Simulation summary

GaNZr2 (space group No. 160); vdW-DF3-opt2; average volume per atom 16 Å³/atom
Cd2Hg2SeTe3 (space group No. 38); PET-OMat-S (machine-learned potential); average volume per atom 35 Å³/atom